the 2D heterostructure WSSe/MoO3 was studied in HSE06 with r2SCAN's spin-orbit shift (remark: unreliable, as it has next to no gap), where its calculated energy gap of MoO3 equals 3.037 eV and its calculated energy gap of WSSe equals 1.904 eV.
Within HSE06 with r2SCAN's spin-orbit shift, the 2D heterostructure phosphorene/Mo0.75W0.25S2 is found to have a calculated energy gap of Mo0.75W0.25S2 of 2.064 eV and a calculated energy gap of phosphorene of 1.554 eV.
SnS2 on SnSe was studied in HSE06 with r2SCAN's spin-orbit shift (remark: unreliable, as it has next to no gap), where its calculated energy gap of SnSe equals 1.510 eV and its calculated energy gap of SnS2 equals 2.457 eV.
Within HSE06 with r2SCAN's spin-orbit shift, the 2D heterostructure Mo0.75W0.25Te2/GaS is found to have a calculated energy gap of GaS of 3.297 eV and a calculated energy gap of Mo0.75W0.25Te2 of 1.328 eV.
arsenene on ZrNI was studied in HSE06 with r2SCAN's spin-orbit shift, where its calculated energy gap of ZrNI equals 1.168 eV and its calculated energy gap of arsenene equals 2.117 eV.
the 2D heterostructure MoTeSe/MoSeTe was studied in HSE06 with r2SCAN's spin-orbit shift, where its calculated energy gap of MoSeTe equals 1.592 eV and its calculated energy gap of MoTeSe equals 1.592 eV.
Within HSE06 with r2SCAN's spin-orbit shift, the 2D heterostructure PtTeS/PtTeSe is found to have a calculated energy gap of PtTeSe of 1.131 eV and a calculated energy gap of PtTeS of 1.230 eV.
the 2D heterostructure HfNI/HfNCl was studied in HSE06 with r2SCAN's spin-orbit shift, where its calculated energy gap of HfNCl equals 3.373 eV and its calculated energy gap of HfNI equals 1.367 eV.
the 2D heterostructure Mo0.25W0.75Te2/PtTeSe was studied in HSE06 with r2SCAN's spin-orbit shift, where its calculated energy gap of PtTeSe equals 1.131 eV and its calculated energy gap of Mo0.25W0.75Te2 equals 1.223 eV.
Within HSE06 with r2SCAN's spin-orbit shift, the 2D heterostructure HfSSe/SnS2 is found to have a calculated energy gap of SnS2 of 2.457 eV and a calculated energy gap of HfSSe of 1.411 eV.
Within HSE06 with r2SCAN's spin-orbit shift, the 2D heterostructure PtTeSe/MoTeS is found to have a calculated energy gap of MoTeS of 1.490 eV and a calculated energy gap of PtTeSe of 1.131 eV.
Within HSE06 with r2SCAN's spin-orbit shift, the 2D heterostructure arsenene/MgAl2Se4 is found to have a calculated energy gap of MgAl2Se4 of 2.101 eV and a calculated energy gap of arsenene of 2.117 eV.
Within HSE06 with r2SCAN's spin-orbit shift, the 2D heterostructure SnS2/HfNBr is found to have a calculated energy gap of HfNBr of 2.972 eV and a calculated energy gap of SnS2 of 2.457 eV.
Within HSE06 with r2SCAN's spin-orbit shift, the 2D heterostructure ZrSeS/Mo0.25W0.75Se2 is found to have a calculated energy gap of Mo0.25W0.75Se2 of 1.741 eV and a calculated energy gap of ZrSeS of 1.376 eV.
the 2D heterostructure SiH/WSi2N4 was studied in HSE06 with r2SCAN's spin-orbit shift, where its calculated energy gap of WSi2N4 equals 2.730 eV and its calculated energy gap of SiH equals 2.907 eV.
Within HSE06 with r2SCAN's spin-orbit shift, the 2D heterostructure WS2/Sb2Te2Se is found to have a calculated energy gap of Sb2Te2Se of 0.762 eV and a calculated energy gap of WS2 of 2.044 eV.
Within HSE06 with r2SCAN's spin-orbit shift, GaS on Mo0.75W0.25Se2 is found to have a calculated energy gap of Mo0.75W0.25Se2 of 1.776 eV and a calculated energy gap of GaS of 3.297 eV.
Within HSE06 with r2SCAN's spin-orbit shift, the 2D heterostructure WSeS/In2Se3-oct is found to have a calculated energy gap of In2Se3-oct of 1.504 eV and a calculated energy gap of WSeS of 1.904 eV.
the 2D heterostructure WSSe/PtSeTe was studied in HSE06 with r2SCAN's spin-orbit shift, where its calculated energy gap of PtSeTe equals 1.131 eV and its calculated energy gap of WSSe equals 1.904 eV.
Within HSE06 with r2SCAN's spin-orbit shift, PtS2 on PtTeS is found to have a calculated energy gap of PtTeS of 1.230 eV and a calculated energy gap of PtS2 of 2.621 eV.
the 2D heterostructure Mo0.75W0.25Se2/SnS was studied in HSE06 with r2SCAN's spin-orbit shift, where its calculated energy gap of SnS equals 2.126 eV and its calculated energy gap of Mo0.75W0.25Se2 equals 1.776 eV.
the 2D heterostructure MoSeTe/WSe2 was studied in HSE06 with r2SCAN's spin-orbit shift, where its calculated energy gap of WSe2 equals 1.720 eV and its calculated energy gap of MoSeTe equals 1.592 eV.
the 2D heterostructure HfS3/GeS was studied in HSE06 with r2SCAN's spin-orbit shift, where its calculated energy gap of GeS equals 2.380 eV and its calculated energy gap of HfS3 equals 1.937 eV.
Within HSE06 with r2SCAN's spin-orbit shift, the 2D heterostructure PtSSe/MoSTe is found to have a calculated energy gap of MoSTe of 1.490 eV and a calculated energy gap of PtSSe of 2.111 eV.
GaS on Sb2Te2Se was studied in HSE06 with r2SCAN's spin-orbit shift, where its calculated energy gap of Sb2Te2Se equals 0.762 eV and its calculated energy gap of GaS equals 3.297 eV.
Within HSE06 with r2SCAN's spin-orbit shift, the 2D heterostructure MgAl2S4/HfNBr is found to have a calculated energy gap of HfNBr of 2.972 eV and a calculated energy gap of MgAl2S4 of 3.018 eV.
Within HSE06 with r2SCAN's spin-orbit shift, the 2D heterostructure WTeSe/PdSe2 is found to have a calculated energy gap of PdSe2 of 2.252 eV and a calculated energy gap of WTeSe of 1.493 eV.
Within HSE06 with r2SCAN's spin-orbit shift, ZrSe2 on HfSe2 is found to have a calculated energy gap of HfSe2 of 1.132 eV and a calculated energy gap of ZrSe2 of 1.075 eV.
Within HSE06 with r2SCAN's spin-orbit shift, the 2D heterostructure GaS/GeH is found to have a calculated energy gap of GeH of 1.952 eV and a calculated energy gap of GaS of 3.297 eV.
SnS on WSi2N4 was studied in HSE06 with r2SCAN's spin-orbit shift, where its calculated energy gap of WSi2N4 equals 2.730 eV and its calculated energy gap of SnS equals 2.126 eV.
Within HSE06 with r2SCAN's spin-orbit shift, the 2D heterostructure PtO2/WSi2N4 is found to have a calculated energy gap of WSi2N4 of 2.730 eV and a calculated energy gap of PtO2 of 3.429 eV.
ZrNBr on phosphorene was studied in HSE06 with r2SCAN's spin-orbit shift, where its calculated energy gap of phosphorene equals 1.554 eV and its calculated energy gap of ZrNBr equals 2.579 eV.